Simulation summary

amorphous mixed oxide of indium, gallium and zinc in the atomic proportions 5:1:3, In atom (bonded to 6 O; 3.58 Å from the defect) at an O vacancy (charge 0; the missing O was bonded to 2 In, 1 Ga and 1 Zn; nearest metals Ga at 1.8 Å, In at 2.1 Å, In at 2.1 Å, Zn at 2.5 Å and Ga at 3.5 Å)
functional: r²SCAN
remark: not checked against measurements; a learned potential made the glass; with the core hole its sign may differ
initial-state contribution to the In 1s binding energy shift from the average over In atoms in the defect-free film: 0.10 eV
initial-state contribution to the In 1s binding energy shift, referenced to the same atom with no defect present: 0.25 eV

amorphous mixed oxide of indium, gallium and zinc in the atomic proportions 3:1:1, In atom (bonded to 6 O; 3.61 Å from the defect) at interstitial H (charge -1; as H on metal; nearest metals Zn at 1.7 Å, In at 1.9 Å, Zn at 2.3 Å, In at 2.7 Å and In at 3.3 Å)
functional: r²SCAN
remark: not checked against measurements; a learned potential made the glass; usually not the lowest form at this charge; includes a lasting rearrangement of the glass; without the cell's charged background, about 0.2 eV higher per unit of positive charge; with the core hole its sign may differ
initial-state contribution to the In 1s binding energy shift from the average over In atoms in the defect-free film: -0.31 eV
initial-state contribution to the In 1s binding energy shift, referenced to the same atom with no defect present: 0.13 eV

underdense amorphous InGaZnO4 of density 5.24 g/cm³, In atom (with a share of the trapped electrons; neighbours O at 2.08, 2.20, 2.25 and 2.32 Å; nearest metal In at 2.74 Å; 4.47 Å from the defect) at interstitial H (charge -1; as a hydroxyl; nearest metals Zn at 2.5 Å, In at 2.7 Å, In at 2.7 Å, Zn at 3.1 Å and In at 3.3 Å)
functional: r²SCAN
remark: not checked against measurements; a learned potential made the glass; it may ionize in a larger cell; metals trap two of the electrons, and in HSE06 such forms are almost never as stable as charge +1; includes a lasting rearrangement of the glass; without the cell's charged background, about 0.2 eV higher per unit of positive charge; with the core hole its sign may differ
initial-state contribution to the In 1s binding energy shift from the average over In atoms in the defect-free film: -0.18 eV
initial-state contribution to the In 1s binding energy shift, referenced to the same atom with no defect present: 0.16 eV

amorphous In2O3, In atom (bonded to 5 O; 3.14 Å from the defect) at interstitial H (charge -1; as H on metal; nearest metals In at 1.9 Å, In at 2.0 Å, In at 2.9 Å, In at 3.1 Å and In at 3.1 Å)
functional: r²SCAN
remark: not checked against measurements; a learned potential made the glass; usually not the lowest form at this charge; without the cell's charged background, about 0.2 eV higher per unit of positive charge; with the core hole its sign may differ
initial-state contribution to the In 1s binding energy shift from the average over In atoms in the defect-free film: 0.20 eV
initial-state contribution to the In 1s binding energy shift, referenced to the same atom with no defect present: 0.14 eV